{"formula": "bare β-Si3N4 (0001) surface", "case": "surface Si atom (bonded to 3 N, and to F of the adsorbate; 0.2 Å below the adsorbate-free surface's top heavy atom) beside reacted HF (split into F (on Si) and H (on N)), surface coverage 0.67 nm⁻²", "xc": "PBEsol ΔSCF on r2SCAN+rVV10 geometries", "remark": "its lab check passed, but had no case like this; the surface is metastable, as it has a lower form; other products may be lower", "EB(Si 2p3/2) (adsorbate-free surface E_vac = 0, calibrated to one experimental line) [eV]": 107.67, "Si 2p3/2 chemical shift referenced to the substrate's own Si 2p3/2 line [eV]": 0.94}
{"formula": "hydrogen-passivated Si(100)-2×1 surface with a single H on every dimer atom", "case": "surface Si atom (bonded to H and 2 Si, and to F of the adsorbate; 0.1 Å above the adsorbate-free surface's top heavy atom; one of 2 alike) beside reacted XeF2 (split into Xe (with no bond to the surface) and 2 × F (on Si)), surface coverage 0.85 nm⁻²", "xc": "PBEsol ΔSCF on r2SCAN+rVV10 geometries", "remark": "its lab check passed, but had no case like this; other products may be lower", "EB(Si 2p3/2) (adsorbate-free surface E_vac = 0, calibrated to one experimental line) [eV]": 105.20, "Si 2p3/2 chemical shift referenced to the substrate's own Si 2p3/2 line [eV]": 1.20}
{"formula": "CoSi2(111) (bare, Si-Co-Si termination)", "case": "surface Si atom (bonded to 3 Co and 3 Si, and to Cl of the adsorbate; level with the adsorbate-free surface's top heavy atom) beside reacted SiH3Cl (split into SiH3 (on Co and Si) and Cl (on Co and Si)), surface coverage 0.91 nm⁻²", "xc": "RPBE ΔSCF on r2SCAN+rVV10 geometries", "remark": "its lab check passed, but had no case like this; other products may be lower", "silicon 2p3/2 electron binding energy below the Fermi level after calibration against a single experimental peak [eV]": 99.70, "Si 2p3/2 chemical shift referenced to the substrate's own Si 2p3/2 line [eV]": 0.20}
{"formula": "dried a-SiO2 with strained, exposed Si atoms and 1.4 free OH groups per nm²", "case": "surface Si atom (bonded to 3 O, and to C of the adsorbate; 1.4 Å below the adsorbate-free surface's top heavy atom) beside reacted AlMe2Cl (split into CH3AlCl (on O) and CH3 (on Si)), surface coverage 0.69 nm⁻²", "xc": "r2SCAN ΔSCF on r2SCAN+rVV10 geometries", "remark": "its lab check passed, but had no case like this; one small patch, and a learned potential made the glass; the surface is metastable, as it has a lower form; other products may be lower", "EB(Si 2p3/2) (adsorbate-free surface E_vac = 0, calibrated to one experimental line) [eV]": 108.47, "Si 2p3/2 chemical shift referenced to the substrate's own Si 2p3/2 line [eV]": -0.34, "initial-state contribution to the Si 2p3/2 core-level shift relative to the substrate peak [eV]": -0.26, "ΔBE_final(Si 2p3/2) vs. substrate peak [eV]": -0.08}